| Formula | Space group | System | Functional | Result |
|---|---|---|---|---|
| ordered PbTe0.75S0.25 | R-3m | - | hybrid DFT (HSE06) | theoretical least direct gap 1.03 eV |
| Na6MgBr6Cl2 | Fm-3m | temperature: 300 | Boltzmann equation in PET-MAD, on a structure that the potential relaxed and DFT didn't | mean width of the phonons, as a share of their frequency, at 300 K by the Boltzmann equation in a learned potential 8.93 % |
| In3O | P-3m1 | spin-orbit: if heavy | isotropic Eliashberg theory in r2SCAN | superconducting temperature by isotropic Eliashberg theory 6.0 K |
| MgTe3Zn | Pnma | temperature: 600, bands: hse06, carriers: electrons, doping: 19 | strained cells' levels (r2SCAN, without spin-orbit coupling) | electrons' deformation potential 1.1 eV |